| Compound | Space group | Case | Theory | Result |
|---|---|---|---|---|
| MnPd3O8 | R-3m | - | HSE06 hybrid DFT | theoretical Eg^dir 3.11 eV |
| Sr₁₂Zn₂Co₆O₂₅ | C2/m | temperature: 1200 | PET-OMat, by classical dynamics | average coefficient of linear thermal expansion between 300 K and 1200 K from MD simulations using a universal machine-learning potential 32.9 ppm/°C |
| diphosphoryl tetrafluoride | Cmcm | (401) surface plane | r²SCAN+rVV10 | VBM depth below vacuum 8.64 eV |
| PbS3 | P21/m | - | r²SCAN+rVV10 | formation energy per atom -0.25 eV atom⁻¹ |
| YNi₄B | P6/mmm | - | r2SCAN meta-GGA | incompressibility 174 GPa |
| Sr₃SbBr₃ | Pm-3m | - | r2SCAN meta-GGA | formation energy per atom -2.04 eV atom⁻¹ |
| sodium monosilicide | C2/c | - | r²SCAN+rVV10 | density ρ 1.83 g/cc; ΔE vs. competing phases -62 meV/atom; atomisation energy per atom 3.04 eV atom⁻¹ |
| NbCrGe | P-62m | - | r2SCAN meta-GGA | theoretical band gap 0.00 eV |
| Cd₃In₂Se₆ | R3 | - | r2SCAN meta-GGA | mean atomic volume 29.6 Å³/atom |
| Ba₂Cu₃O₅ | Cmmm | - | r2SCAN meta-GGA | largest site-resolved magnetic moment 0.49 μ_B; μ0M 0.00 T; energy of the lowest non-ferromagnetic order relative to the ferromagnetic state -65 meV per magnetic atom |
| NdCoSi₃ | I4mm | - | r2SCAN meta-GGA | formation energy per atom -0.61 eV atom⁻¹ |
| C15b HfNi₅ | - | - | r2SCAN meta-GGA | incompressibility 205 GPa |